DFT results

According to RPBE//rev-vdW-DF2, the reaction SiF2I2* → SiFI2* + F* on Si-terminated PtSi(011) (axes b < a < c) (remark: a lower path, on which other bonds change too, may exist; further bonds break past the saddle) has an energy of the transition state relative to the gas-phase reactant of 1.08 eV.